First-principles data

| Compound | Space group | Case | Method | Remark | SHR in charge state 0, from the geometry of charge state -1 | Energy of the effective phonon mode at charge 0, 1D configuration coordinate for the 0/-1 transition [meV] | SHR in charge state -1, from the geometry of charge state 0 | Energy of the effective phonon mode at charge -1, 1D configuration coordinate for the 0/-1 transition [meV] |
|---|---|---|---|---|---|---|---|---|
| α-quartz silicon dioxide | No. 154 | Mg atom occupying a Si lattice site (Mg_Si), net spin 0 μB at charge 0 and 1 μB at charge -1 | HISS | it has rearranged away from the named sites; a lower electronic state was found; one vibration describes it poorly; such values missed their lab check | 62 | 50 | 210 | 28 |